Simulation summary

rutile SnO2, Re on Sn's site, net spin 0 μB at charge +3 and 1 μB at charge +2 by HISS (remark: this method missed its lab check) -> charge-state transition level (3+/2+) referenced to the VBM 0.75 eV, charge-state transition level (3+/2+) under the CBM 3.30 eV
reaction AlH3(N(CH3)3)* → AlH2(N(CH3)3)* + H* on Al-terminated RuAl(100) precovered with 2.5 (EtCp) per nm², lateral cell area: 1.61 nm² by r2SCAN+rVV10//rev-vdW-DF2 (remark: the same calculation in rev-vdW-DF2 missed its lab check on clean surfaces' barriers; the layer rearranges into a higher form than its reference, and a lower one may exist; the search may have missed a lower arrangement of the layer; any barrier to entering the layer is left out) -> apparent activation barrier, referenced to the gas-phase reactant -0.39 eV
HfZrO4 (space group Pc), F on O's site next to Ta on Hf's site, polar orthorhombic phase, Hf and Zr in alternate (001) planes, charge -1, spin 1/2, on the O site with 2 Hf and 2 Zr at a mean 2.19 Å, about C1 symmetry, nucleus: F with 2 Zr at 2.16 to 2.33 Å, 1 Hf at 2.21 Å and 1 O at 2.47 Å, part of the defect, 3.08 Å from the atom with the most spin by PBEsol on HSE06 geometries (remark: this charge is never the stable one; in a test radical the isotropic part was over 25% off the all-electron value) -> a_iso(¹⁹F) 15.4 MHz, anisotropic hf coupling A_aniso of ¹⁹F (A∥ = A_iso + 2A_aniso) 3.04 MHz
CH2CH2OH(ads) on PF3-precovered Ir(111) with a PF3 areal density of 2.9 × 10^14 cm⁻², lateral cell area: 1.03 nm² by rev-vdW-DF2 (remark: this method missed its lab check on clean surfaces) -> energy of formation from CH4(g), H2O(g) and H2(g) 1.15 eV, adsorption energy relative to that on the clean surface (positive = destabilized) 0.00 eV